Calculated properties

* GeSi2C3 (space group P3m1, no. 156): r²SCAN enthalpy of formation -0.11 eV atom⁻¹
* Ag3AsO4 (space group R3c): LDA enthalpy of formation -0.68 eV atom⁻¹ [experiment: Ag3AsO4 (P-43n): formation enthalpy -634.29 kJ/mol, or -0.82175 eV/atom (298.15 K)]